Calculated properties

hexagonal NbNaO₂ in P6₃/mmc, #194 by HSE06, of the electrons alone, at long wavelengths -> double refraction 1.336, refractive index n 2.754
rhombohedral GaRu₄Ge₃ in R3, #146 by r²SCAN+rVV10 -> calculated bandgap energy 0.00 eV
rhombohedral Bi₂Sn₂Ca₇ in R3̄m, #166 by HSE06 -> calculated smallest direct band-gap energy E_g,dir 1.35 eV
8H-SiC in P63mc by G0W0 from r²SCAN -> smallest direct bandgap in single-shot GW (G₀W₀) with spin–orbit effects 4.80 eV, calculated offset of the smallest direct gap above the band gap in G0W0 with SOC 1.28 eV